Simulation summary

## AlBN2 (P3m1), -1.2% [0001] uniaxial strain
CHGNet 0.3.0 (machine-learned potential) results
ΔE vs. the undeformed cell: 1.406 meV per atom
uniaxial normal stress (compression negative): -4.747 GPa

## Li2CaGeO4 (I-42m), -1% (001) biaxial strain
PBEsol results
ΔE vs. the undeformed cell: 1.229 meV per atom
mean in-plane stress σ∥ (positive = tensile): -1.680 GPa

## SiGe5N8 (Pm), +1.5% biaxial strain in the (001) plane
PBEsol results
ΔE vs. the undeformed cell: 5.839 meV per atom
mean in-plane stress σ∥ (positive = tensile): 5.255 GPa

## MgZn3O4 (magnesium zinc oxide) (I-42m), -0.75% (001) biaxial strain
PET-OMAD-S (machine-learned potential) results
ΔE vs. the undeformed cell: 0.422 meV per atom
mean in-plane stress σ∥ (positive = tensile): -0.781 GPa

## In3GaN4 (indium gallium nitride) (P3m1), +1% (0001) biaxial strain
PBE results
ΔE vs. the undeformed cell: 2.180 meV per atom
mean in-plane stress σ∥ (positive = tensile): 2.421 GPa

## BaAlGeH (P3m1), -2.25% [0001] uniaxial strain
PBEsol results
ΔE vs. the undeformed cell: 1.879 meV per atom
uniaxial normal stress (compression negative): -1.224 GPa

## CrMnV2O8 (chromium manganese vanadium oxide) (C2/m), +0.5% (001) biaxial strain
MACE-MPA-0 (machine-learned potential) results
ΔE vs. the undeformed cell: 0.371 meV per atom
mean in-plane stress σ∥ (positive = tensile): 0.928 GPa

## In2AlSbAs2 (I-4m2), -3% biaxial strain in the (001) plane
PET-OMat-S (machine-learned potential) results
ΔE vs. the undeformed cell: 11.79 meV per atom
mean in-plane stress σ∥ (positive = tensile): -2.182 GPa

## MgZnO2 (P4/mmm), +3% biaxial strain in the (001) plane, other dimensions held
WC results
ΔE vs. the undeformed cell: 17.98 meV per atom
mean in-plane stress σ∥ (positive = tensile): 9.504 GPa

## m-ZrO2, (100) in-plane biaxial strain of +1.6%, no out-of-plane cell relaxation
PBE results
ΔE vs. the undeformed cell: 7.717 meV per atom
mean in-plane stress σ∥ (positive = tensile): 6.536 GPa

## YNbO4 (yttrium niobium oxide) (P2_1/c), +2.4% uniaxial deformation along [001], cell otherwise fixed
PET-OMAD-S (machine-learned potential) results
ΔE vs. the undeformed cell: 5.979 meV per atom
uniaxial normal stress (compression negative): 6.093 GPa

## HfTiO4 (hafnium titanium oxide) (P2/c), -0.5% [001] uniaxial strain
PBE results
ΔE vs. the undeformed cell: 0.243 meV per atom
uniaxial normal stress (compression negative): -1.188 GPa